First-principles data

SevenNet-l3i5 (machine-learned potential) predicts that Hg substituting for Cu in Cu2SnTe3 in #44 (1 in every 10 substituted) has a substitution energy of 0.0 eV.
PBEsol gives a neutral Sn monovacancy in SnGe3 in #25 (32-atom supercell, Sn-rich conditions) a formation energy of 1.8 eV.